DFT results

At the DFT-r2SCAN level, orthorhombic Sc6Ir5Cu (Cmmm) shows a lightness in the CIE L*a*b* color space of 76, an a* of 3, a b* of 20 and a colour coordinate C* (CIELAB) of 21.

According to r2SCAN+rVV10, triclinic C13H13NO2S (P-1) has an average partial charge on carbon by Bader partitioning of 0.22 e, an average partial charge on hydrogen by Bader partitioning of 0.05 e, an average partial charge on oxygen by Bader partitioning of -1.19 e, an average partial charge on nitrogen by Bader partitioning of -1.32 e and an average partial charge on sulfur by Bader partitioning of 0.15 e.

According to r2SCAN+U, trigonal TlCdPuBr6 (P-31c) has an average QTAIM atomic volume of Tl of 34.7 Å3, an average QTAIM atomic volume of Cd of 17.2 Å3, an average QTAIM atomic volume of Pu of 21.7 Å3 and an average QTAIM atomic volume of Br of 41.4 Å3.

At the DFT-r2SCAN level, Zr2Co3 (Fdd2) shows a Co–Co nearest-neighbor distance of 2.27 Å and a minimum Zr–Co interatomic distance of 2.66 Å.